HSE06 predicts that an adatom of H on free-standing monolayer MoS2 (2H) under 2% biaxial tension (remark: such sites, shapes and spins missed their lab check) has a spin magnetic moment per supercell, charge state +1 of 0.0 μB, a shortest H–S bond length, charge state +1 of 1.35 angstrom, a H height above the top atomic layer in charge state +1 of 1.25 angstrom, a Bader charge of the H atom in charge state +1 of 0.10 e, a spin magnetic moment per supercell, charge state 0 of 1 μB and a shortest H–S bond length, charge state 0 of 1.37 angstrom.
HSE06 gives Ta_Zr in free-standing monolayer 1T-ZrSe2 (remark: such sites, shapes and spins missed their lab check) a spin magnetic moment per supercell, charge state -1 of 2 μB, a shortest Ta–Se bond length, charge state -1 of 2.63 angstrom, a Bader charge of the Ta atom in charge state -1 of 1.78 e, a spin magnetic moment per supercell, charge state -2 of 3 μB, a shortest Ta–Se bond length, charge state -2 of 2.65 angstrom and a Bader charge of the Ta atom in charge state -2 of 1.71 e.
HSE06 predicts that Sb_S defect in a free-standing 2H-WS2 monolayer (remark: such sites, shapes and spins missed their lab check) has a spin magnetic moment per supercell, charge state +1 of 2 μB, a shortest Sb–W bond length, charge state +1 of 2.83 angstrom, a Bader charge of the Sb atom in charge state +1 of 0.31 e, a spin magnetic moment per supercell, charge state 0 of 1 μB, a shortest Sb–W bond length, charge state 0 of 2.76 angstrom and a Bader charge of the Sb atom in charge state 0 of 0.18 e.
HSE06 gives H_i point defect near the interface of a-HfO2 on a-InGaZn4O7 (0.7 Å deep in the amorphous HfO2 measured from interface #2, number of bonds: 1 to O for charge +1 e, 1 to In and 1 to Zn for charge -1 e) (remark: one site in one model; its depth differs with its charge) a net magnetic moment (spin only) in charge state -1 of 0.00 μB, a shortest bond length of the H atom, to Zn, charge state -1 of 1.721 angstrom and a partial charge of the hydrogen atom from intrinsic atomic orbitals, charge state -1 of -0.38 e.
HSE06 predicts that F added to a threefold-coordinated C atom (bonded to three Si) near the interface of SiO2 with the polar surfaces of 4H-SiC (model 3) (at a depth of 0.9 Å in 4H-SiC, measured from interface 2 between its C face (000-1) and SiO2) (remark: one site in one model) has a net magnetic moment (spin only) in charge state -2 of 0.00 μB, a shortest bond length of the F atom, to C, charge state -2 of 1.427 angstrom and a partial charge of the fluorine atom from intrinsic atomic orbitals, charge state -2 of -0.32 e.
HSE06 predicts that an adatom of Co on free-standing monolayer 2H-MoTe2 (remark: the same atoms are lower as another defect; the spin is unsure; may be a broken-symmetry spin state; such sites, shapes and spins missed their lab check) has a spin magnetic moment per supercell, charge state 0 of 3 μB and a spin magnetic moment per supercell, charge state -1 of 4 μB.
HSE06 predicts that vanadium on Mo's site beside an adatom of H in free-standing monolayer 2H-MoSe2 (remark: the same atoms are lower as another defect; such sites, shapes and spins missed their lab check) has a spin magnetic moment per supercell, charge state +1 of 1 μB, a shortest V–Se bond length, charge state +1 of 2.44 angstrom, a Bader charge of the V atom in charge state +1 of 1.29 e, a shortest H–Se bond length, charge state +1 of 1.48 angstrom, a H height above the top atomic layer in charge state +1 of 1.29 angstrom and a Bader charge of the H atom in charge state +1 of -0.01 e.
HSE06 gives substitutional Re on the Se site in freestanding 2H-WSe$_{2}$ monolayer (remark: such sites, shapes and spins missed their lab check) a spin magnetic moment per supercell, charge state +1 of 2 μB, a shortest Re–W bond length, charge state +1 of 2.49 angstrom, a Bader charge of the Re atom in charge state +1 of 0.01 e, a spin magnetic moment per supercell, charge state 0 of 3 μB, a shortest Re–W bond length, charge state 0 of 2.62 angstrom and a Bader charge of the Re atom in charge state 0 of 0.05 e.
HSE06 predicts that V_In + 2 H near the a-Al2O3/a-In3GaZn2O8 interface (at a depth of 2.3 Å in amorphous In3GaZn2O8 from interface 1) (remark: one site in one model) has a net magnetic moment (spin only) in charge state +2 of 1 μB and a Hirshfeld spin moment of the O atom carrying the most spin, charge state +2 of 0.46 μB.
HSE06 predicts that V_O + 2 H near the a-SiO2/a-InGaZnO4 interface (at a depth of 3.3 Å in amorphous InGaZnO4 from interface 1) (remark: one site in one model; the passivant doesn't stay bonded at the defect) has a net magnetic moment (spin only) in charge state +4 of 0.00 μB.
HSE06 predicts that a near-interface O vacancy in interface model 2 of SiO2 on Si(001) (depth 0.8 Å in Si (interface 1), site coordinated by 2 Si) (remark: one site in one model) has a net magnetic moment (spin only) in charge state 0 of 0.00 μB and a shortest Si-Si distance across the vacancy in charge state 0 of 2.45 angstrom.
HSE06 predicts that V_O + N near the interface of a-Al2O3 on bixbyite In2O3(001) (at a depth of 5.2 Å in amorphous Al2O3 from interface 1) (remark: one site in one model) has a net magnetic moment (spin only) in charge state +2 of 1 μB, a shortest bond length of the N atom, to O, charge state +2 of 1.382 angstrom, a partial charge of the nitrogen atom from intrinsic atomic orbitals, charge state +2 of -0.29 e and a Hirshfeld spin moment of the N atom carrying the most spin, charge state +2 of 0.72 μB.